DFT results

Compound & Symmetry & System & Method & Remark & Result \\
\hline
NiSi & Pnma & free-standing 1.28 nm thick (100) film, 20 atomic layers, both faces Si-terminated and cut 0.87 Å above the next Ni layer, with 5.4 O atoms/nm² adsorbed in an ordered layer on the top face & PBEsol on rescaled r²SCAN geometries & - & Fermi-level DOS normalized per conductor atom 0.312 states/(eV atom) \\
reaction CH$_{2}$C(O)O* + O* → CHC(O)O* + OH* on the Pt(111) surface & - & - & harmonic transition-state theory on rev-vdW-DF2 & this method missed its lab check on barriers & log10 of the forward rate coefficient in s⁻¹ per surface site at 200 °C, for unit coverages of the reactants 1.2; log10 of the forward rate coefficient in s⁻¹ per surface site at 300 °C, for unit coverages of the reactants 3.3; log10 of the forward rate coefficient in s⁻¹ per surface site at 400 °C, for unit coverages of the reactants 4.8; log10 k$_{b}$ (s⁻¹ per site, unit coverages) at 300 °C 2.5 \\
4H-silicon carbide & - & C antisite on the Si site complexed with a substitutional vanadium impurity at the Si site, 4H polytype, charge -1, C1 symmetry, local vibrational mode: the 3rd highest of 5 found about its light atoms, mostly of atoms other than the defect's C, in a phonon gap & r²SCAN & its lab check passed, but had no case like this; the defect has a further local mode, which wasn't calculated & harmonic isotope shift ν(¹³C) − ν(¹²C) for substitution of the defect C atom -2.5 1/cm \\
HfC (hafnium carbide) & Fm$\bar{3}$m, cubic & substitutional Na impurity at the Hf site, rich limits from the elemental reference phases or the onset of spontaneous vacancy formation, neglecting secondary compound phases & optB86b-vdW on r²SCAN geometries & not checked against measurements & solution energy of Na under Hf-rich conditions, relative to bulk Na 6.53 eV; solution energy of Na under C-rich conditions, relative to bulk Na 5.11 eV \\